DFT results

When a nickel atom occupying a ruthenium lattice site (Ni(Ru)) (site 1 of 3) in rhombohedral Ru₃Ta₂Si₂ in R3m (1 in every 12 substituted) is calculated with r2SCAN (remark: doubtful: the moment doesn't fit the electron count, so bands are partly filled on this k-mesh), the total spin magnetic moment of the cell is 1.783 Bohr magnetons and the maximum local spin moment is 0.488 Bohr magnetons.
We ran LDA on a cadmium atom occupying a silver lattice site (Cd(Ag)) in rhombohedral AgSr₂O₂Br in R-3m (1 in every 4 substituted) (remark: doubtful: the moment doesn't fit the electron count, so bands are partly filled on this k-mesh) and found that its total spin magnetic moment of the cell is 0.836 Bohr magnetons and its maximum local spin moment is 0.120 Bohr magnetons.
When a selenium atom occupying a bromine lattice site (Se(Br)) in rhombohedral KIBr₂ in R-3m (1 in every 14 substituted) is calculated with PBEsol, the total spin magnetic moment of the cell is 1 Bohr magnetons and the maximum local spin moment is 0.376 Bohr magnetons.
When a rhenium atom occupying an iridium lattice site (Re(Ir)) in tetragonal IrO₂ in P4₂/mnm (1 in every 8 substituted) is calculated with r2SCAN+SOC (remark: doubtful), the total spin magnetic moment of the cell is 0.646 Bohr magnetons.
When a neutral aluminum vacancy (V(Al)) in monoclinic AlAsSe₃ in C2/m (supercell size: 30 atoms) is calculated with r2SCAN+D3(BJ), the total spin magnetic moment of the cell is 1 Bohr magnetons and the maximum local spin moment is 0.241 Bohr magnetons.
We ran r2SCAN+rVV10 on Pb substituting for As (site 1 of 2) in Rb2As2SSe3 in P1 (1 in 8) and found that its total spin magnetic moment of the cell is 1 Bohr magnetons and its maximum local spin moment is 0.190 Bohr magnetons.
When a titanium atom occupying a molybdenum lattice site (Ti(Mo)) in scheelite-type MoBaO₄ (1 in every 4 substituted) is calculated with r2SCAN+rVV10, the total spin magnetic moment of the cell is 2 Bohr magnetons and the maximum local spin moment is 0.662 Bohr magnetons.
We ran v2-sregTM on a cerium atom occupying a strontium lattice site (Ce(Sr)) in cubic TiSrO₃ (12.5% Ce doping) (remark: doubtful: the moment doesn't fit the electron count, so bands are partly filled on this k-mesh) and found that its total spin magnetic moment of the cell is 0.741 Bohr magnetons and its maximum local spin moment is 0.894 Bohr magnetons.
We ran DSH on a sulfur atom occupying an iodine lattice site (S(I)) (next to 3 Mg) in triclinic VMg₂I₆ in P-1 (1 in every 24 substituted) and found that its total spin magnetic moment of the cell is 11 Bohr magnetons and its maximum local spin moment is 2.728 Bohr magnetons.
We ran AM05+U on zinc substituting for boron in B₂O₆PtSr in R3̄, No. 148 (1 in 8) and found that its total spin magnetic moment of the cell is 1 Bohr magnetons and its maximum local spin moment is 0.132 Bohr magnetons.
We ran r2SCAN on a tungsten atom occupying a niobium lattice site (W(Nb)) in trigonal GaNbF₆ in P312 (1 in every 6 substituted) and found that its total spin magnetic moment of the cell is 0.998 Bohr magnetons and its maximum local spin moment is 0.815 Bohr magnetons.
We ran mTASK on a niobium atom occupying a potassium lattice site (Nb(K)) in cubic TaKO₃ (1 in every 8 substituted) (remark: doubtful: the moment doesn't fit the electron count, so bands are partly filled on this k-mesh) and found that its total spin magnetic moment of the cell is 0.889 Bohr magnetons and its maximum local spin moment is 1.078 Bohr magnetons.
We ran r2SCAN+rVV10 on a zinc atom occupying a germanium lattice site (Zn(Ge)) in tetragonal GeSe₂ in I-42d (1 in every 10 substituted) (remark: doubtful: the moment doesn't fit the electron count, so bands are partly filled on this k-mesh) and found that its total spin magnetic moment of the cell is 1.772 Bohr magnetons and its maximum local spin moment is 0.172 Bohr magnetons.
When a neutral Cd vacancy (site 2 of 3) in Cd3Zn4O7 in R3m (42-atom cell) is calculated with GAM (remark: doubtful), the total spin magnetic moment of the cell is 1.983 Bohr magnetons.
We ran MS-B86bl on Te substituting for I (site 1 of 2) in CsRb2YI6 in R3 (1 in 18) and found that its total spin magnetic moment of the cell is 1 Bohr magnetons and its maximum local spin moment is 0.424 Bohr magnetons.
When a bismuth atom occupying a polonium lattice site (Bi(Po)) in monoclinic MgSr₂PoO₆ in C2/m (1 in every 4 substituted) is calculated with LDA (remark: doubtful), the total spin magnetic moment of the cell is 0.106 Bohr magnetons and the maximum local spin moment is 0.014 Bohr magnetons.
We ran r2SCAN on a neutral cadmium vacancy (V(Cd)) in trigonal Ga₂CdSiO₆ in P-3m1 (supercell size: 40 atoms) and found that its total spin magnetic moment of the cell is 2 Bohr magnetons and its maximum local spin moment is 0.255 Bohr magnetons.
We ran HSE06 on a neutral zinc vacancy (V(Zn)) in monoclinic Zn₂SrF₆ in C2/m (supercell size: 36 atoms) (remark: doubtful) and found that its total spin magnetic moment of the cell is 2 Bohr magnetons.
When a hafnium atom occupying a zirconium lattice site (Hf(Zr)) in rhombohedral ZrCrCN in R3m (14.3% Hf doping) is calculated with HSE06 (remark: not the ground state), the total spin magnetic moment of the cell is 20.18 Bohr magnetons and the maximum local spin moment is 2.673 Bohr magnetons.
When a neutral antimony vacancy (V(Sb)) (3-fold site) in monoclinic Sc₂Ba₃Sb₄ in C2/m (supercell size: 36 atoms) is calculated with r2SCAN+D3(BJ), the total spin magnetic moment of the cell is 1 Bohr magnetons and the maximum local spin moment is 0.176 Bohr magnetons.
When a neutral cesium vacancy (V(Cs)) in tetragonal TaCs₂OCl₅ in I4mm (supercell size: 36 atoms) is calculated with WC, the total spin magnetic moment of the cell is 0.997 Bohr magnetons and the maximum local spin moment is 0.215 Bohr magnetons.
We ran PBEsol on a neutral gallium vacancy (V(Ga)) in orthorhombic GaPbBO₄ in Pnma (supercell size: 28 atoms) and found that its total spin magnetic moment of the cell is 3.002 Bohr magnetons and its maximum local spin moment is 0.437 Bohr magnetons.
We ran TASK on Zn substituting for B (site 2 of 5) in Al2B5N7 in R3m (20% Zn) (remark: doubtful: the moment doesn't fit the electron count, so bands are partly filled on this k-mesh) and found that its total spin magnetic moment of the cell is 0.714 Bohr magnetons and its maximum local spin moment is 0.542 Bohr magnetons.
We ran r2SCAN on a cerium atom occupying a tungsten lattice site (Ce(W)) in rhombohedral W₂Ba₃O₉ in R-3c (1 in every 4 substituted) and found that its total spin magnetic moment of the cell is 2 Bohr magnetons and its maximum local spin moment is 0.395 Bohr magnetons.
We ran r2SCAN on a neutral lithium interstitial defect (Liᵢ) in orthorhombic GaFeCaO₄ in Cmcm (supercell size: 28 atoms) (remark: doubtful) and found that its total spin magnetic moment of the cell is 0.403 Bohr magnetons and its maximum local spin moment is 3.812 Bohr magnetons.
When a magnesium atom occupying a silicon lattice site (Mg(Si)) (6-fold site) in cubic Si₃N₄ (16.7% Mg doping) is calculated with PBEsol (remark: doubtful: the moment doesn't fit the electron count, so bands are partly filled on this k-mesh), the total spin magnetic moment of the cell is 1.547 Bohr magnetons and the maximum local spin moment is 0.200 Bohr magnetons.
When a lead atom occupying a copper lattice site (Pb(Cu)) in tetragonal SnCoCu₂Se₄ in I-42m (1 in every 8 substituted) is calculated with PBEsol+SOC (remark: doubtful), the total spin magnetic moment of the cell is 0.003 Bohr magnetons, the maximum local spin moment is 1.923 Bohr magnetons and the magnitude of the largest atomic orbital magnetic moment is 0.199 Bohr magnetons.
We ran r2SCAN on B2 CoTi and found that its total spin magnetic moment of the cell is 14 Bohr magnetons and its maximum local spin moment is 1.389 Bohr magnetons.
We ran BEEF-vdW on a neutral silver antisite on the copper site (Ag(Cu)) in tetragonal CuAgAsO₄ in I-4 (supercell size: 28 atoms) (remark: doubtful: the moment doesn't fit the electron count, so bands are partly filled on this k-mesh) and found that its total spin magnetic moment of the cell is 3.78 Bohr magnetons and its maximum local spin moment is 0.572 Bohr magnetons.
When a niobium atom occupying an yttrium lattice site (Nb(Y)) in M'-TaYO₄ in P2/c (1 in every 4 substituted) is calculated with PBEsol, the total spin magnetic moment of the cell is 2 Bohr magnetons and the maximum local spin moment is 0.983 Bohr magnetons.
When a neutral tantalum antisite on the indium site (Ta(In)) in rhombohedral TaInMn₂O₆ in R3 (supercell size: 40 atoms) is calculated with r2SCAN+rVV10 (remark: doubtful: the moment doesn't fit the electron count, so bands are partly filled on this k-mesh), the total spin magnetic moment of the cell is 1.899 Bohr magnetons and the maximum local spin moment is 4.282 Bohr magnetons.
When a barium atom occupying a potassium lattice site (Ba(K)) in cubic RhKCs₂Cl₆ in Fm-3m (1 in every 4 substituted) is calculated with r2SCAN, the total spin magnetic moment of the cell is 1 Bohr magnetons and the maximum local spin moment is 0.260 Bohr magnetons.